{"formula": "Sc2In3Ga2N7", "sg": "I4mm", "case": "P = 6 GPa", "xc": "DFT-HSE06", "calculated energy band gap [eV]": 1.10}
{"formula": "Au6Cd", "sg": "R-3", "xc": "DFT-r2SCAN", "density of states within about 0.2 eV of the Fermi energy [states/eV per atom]": 0.255}
{"formula": "AuBiO2", "sg": "C2/m", "xc": "MGGAC", "remark": "doubtful", "directionally averaged hole effective mass (harmonic mean) [m_e]": 1.255}
{"formula": "COS", "sg": "R3m", "xc": "r²SCAN+D3(BJ)", "volume per atom [Å³/atom]": 20.8}
{"formula": "Ga2B2As3Sb", "sg": "P3m1", "xc": "DFT-PBEsol", "lowest optical-branch frequency at the BZ center (negative for an imaginary mode) [cm⁻¹]": 36.86}
{"formula": "MnRh2Se4", "sg": "C2/m", "xc": "SevenNet-l3i5 (machine-learned potential)", "ΔH_f [eV per atom]": -0.38}
{"formula": "Ru6Pt6CuNi3", "sg": "Fmm2", "xc": "DFT-r2SCAN", "density of states within about 0.4 eV of the Fermi energy [states/eV per atom]": 1.273}
{"formula": "Cu7In", "sg": "Fm-3m", "xc": "r²SCAN-L", "ΔH_f [eV per atom]": 0.04}
{"formula": "CrFe3PtNi", "sg": "Pm", "xc": "DFT-PBEsol", "remark": "doubtful", "ΔH_f [eV per atom]": 0.02}
{"formula": "NaAu3HfTe4", "sg": "P-43m", "case": "+3.6% equibiaxial strain in (001)", "xc": "DFT-PBEsol", "electron band mass [m_e]": 0.11}
{"formula": "NbW2MoS8", "sg": "Pmm2", "case": "strained +3.6% in shear between [001] and [100]", "xc": "rev-vdW-DF2", "density of states within about 0.4 eV of the Fermi energy [states/eV per atom]": 0.299, "energy relative to the unstrained structure [meV/atom]": 5.988, "stress in shear [GPa]": 2.960}
{"formula": "33R-silicon carbide", "case": "P = 12 GPa", "expt.": "SiC (cubic, F-43m) at ambient pressure: smallest direct gap 6.0 eV (300 K)", "xc": "DFT-HSE06", "calculated minimum direct energy gap [eV]": 4.183}
{"formula": "SnZnHf2O6", "sg": "R3", "xc": "N12-SX", "photon energy at which the absorption coefficient reaches 10 μm⁻¹ [eV]": 4.489, "reflectance R at λ = 589 nm [%]": 11.08, "optical constant n at 589 nm": 1.998, "589 nm extinction coefficient": 0.000, "optical constant n at 193 nm": 2.208, "193 nm extinction coefficient": 0.731}
{"formula": "Na4K2I5Cl", "sg": "C2/m", "case": "+3.6% shear strain between [010] and [001]", "xc": "GLLB-SC", "remark": "doubtful: the differences between the cells may be largely numerical noise or rounding", "calculated energy band gap [eV]": 6.70}
{"formula": "Co2NiCu3Sn2", "sg": "Pm", "case": "uniaxial [001] strain of -1%", "xc": "PBEsol+DMFT", "largest paramagnetic-state d-shell local moment at long times [μB]": 0.596, "largest instantaneous d-shell moment m_inst [μB]": 1.486, "quasiparticle mass renormalization": 1.726}
{"formula": "In3NAs2", "sg": "P3m1", "case": "P = 1 GPa", "xc": "DFT-HSE06", "density of states within about 0.4 eV of the Fermi energy [states/eV per atom]": 0.072}